* TiSnPt2S8 (C2/m), +0.8% uniaxial strain along [001]: GFN1-xTB (tight binding) orientationally averaged effective hole mass (harmonic average) 0.684 m_e, E_strain 0.165 meV/atom, σ_uniaxial (tensile > 0) 0.358 GPa
* monoclinic CoNiCu4Al4 (Cm, #8): r²SCAN enthalpy of formation -0.2 eV/atom
* trigonal Ba2MnO3 (P-3m1, #164), pressurized to 8 GPa: optB86b-vdW largest local magnetic moment (spin contribution) 4.410 μB
* NaBiTi2O6 (R3), +1.2% biaxial strain in the (0001) plane: r²SCAN (remark: doubtful) CBM effective mass 1.61 m_e
* Ta4AlW5 (P4/mmm), +2.4% biaxial strain in the (100) plane: MACE-MPA-0 (machine-learned potential) average volume per atom 17 A^3/atom
* BaSrPbF6 (Imm2), -1% uniaxial strain along [100]: HSE longest Sr bond length in the first coordination shell 2.552 Å, average lateral strain 0.320 %
* orthorhombic SeOI2 (Pmmn, #59): r2SCAN+D3(BJ) (remark: doubtful) orientationally averaged effective hole mass (harmonic average) 2.013 m_e
* Zr2IrPd3Si4 (P-4m2): GGA-PBEsol enthalpy of formation -0.8 eV/atom
* Nb3Cr (P4/mmm): GGA-PBEsol average volume per atom 16 A^3/atom
* scheelite-type SrMoO4 (I41/a): r²SCAN CBM effective mass 2.48 m_e
* BeMn3Te4 (P-4m2), +0.75% uniaxial strain along [110]: PBEsol+DMFT largest long-lived d-shell local moment in the paramagnetic state 4.799 μB, maximum instantaneous local moment of a d shell 4.820 μB
* Hf5Te4 (I4/m), +0.5% biaxial strain in the (001) plane: MS0 electronic DOS in a window of about ±0.2 eV centered on the Fermi energy 0.533 states/eV per atom
* tetragonal Rb2NaNbO4 (I-42m, #121): GGA-PBEsol CBM effective mass 0.61 m_e
* Na2SeO4 (Cmcm), +0.75% uniaxial strain along [010]: DFT-LDA orientationally averaged effective hole mass (harmonic average) 3.073 m_e
* tetragonal Pd5Ag2Se (I4mm, #107), in the unit cell of Pd5Ag2Te: GGA-PBEsol (remark: doubtful) average nearest-neighbor distance 2.534 Å
* orthorhombic NiAgAl2 (Imm2, #44): r²SCAN lattice parameter along the a axis 2.840 Å, b-axis lattice constant 8.172 Å, lattice parameter c 4.902 Å, ρ 6.437 g cm⁻³, average nearest-neighbor distance 2.522 Å
* orthorhombic CsTlCu2Br4 (I222, #23): HSE (remark: doubtful: this method may have relaxed the cell to another structure than the given one) calculated smallest valence-to-conduction band gap at the same k-point 4.168 eV
* rhombohedral Cd5Zn2Se2Te5 (R3m, #160), +2.4% strain along [0001], no Poisson relaxation: r²SCAN E_strain 4.033 meV/atom, σ_uniaxial (tensile > 0) 1.863 GPa
* monoclinic WIr3Co2 (C2/m, #12), -2.25% strain along [001], no Poisson relaxation: MACE-MPA-0 (machine-learned potential) E_strain 9.145 meV/atom, σ_uniaxial (tensile > 0) -9.737 GPa
* C18H4Cl4As4S4 (P-1), +3% uniaxial strain along [001]: HSE06+D3(BJ) (remark: doubtful) orientationally averaged effective hole mass (harmonic average) 2.334 m_e
* CuHg2GaSe3S (Cc): MS0 (remark: doubtful: it includes the strain energy of another functional's geometry) enthalpy of formation -0.3 eV/atom
* hexagonal ZrTiCrC (P-6m2, #187): RPA@PBEsol (remark: doubtful: it includes the strain energy of another functional's geometry) enthalpy of formation -0.1 eV/atom
* tetragonal CaTaNO2 (P4mm, #99): GGA-PBEsol (remark: doubtful) orientationally averaged effective hole mass (harmonic average) 0.592 m_e
* tetragonal TlInTe2 (I4/mcm, #140): HSE06@PBE calculated energy band gap 1.0 eV [experimental value: band gap = 0.86 eV (indirect)]
* monoclinic SnGe5SeTe5 (Pm, #6): SCAN+rVV10 (remark: doubtful: it includes the strain energy of another functional's geometry) enthalpy of formation -0.1 eV/atom
* monoclinic Tl4CdHgSe4 (P2/m, #10): GGA-PBEsol average volume per atom 29 A^3/atom
* tetragonal W2FeB2 (P4/mbm, #127), uniaxially strained by +1.5% along [001]: GGA-PBEsol magnetic moment 0.3 μB per atom
* monoclinic ZnCdHg4S2Se4 (Cm, #8), +4.5% equibiaxial strain in (100): vdW-DF2 average volume per atom 32 A^3/atom
* monoclinic InGaAl4N2P4 (Cm, #8): GGA-PBEsol enthalpy of formation -0.5 eV/atom
* cubic MgCdGe (F-43m, #216), uniaxially strained by +2.25% along [111]: MS0 E_strain 1.965 meV/atom, σ_uniaxial (tensile > 0) 1.393 GPa
* hexagonal Mo3Ge (P63/mmc, #194): PBEsol+DMFT largest long-lived d-shell local moment in the paramagnetic state 0.070 μB, maximum instantaneous local moment of a d shell 1.730 μB, mass enhancement factor 1.117
* orthorhombic Cr4FeIr4 (Imm2, #44): r²SCAN average volume per atom 13 A^3/atom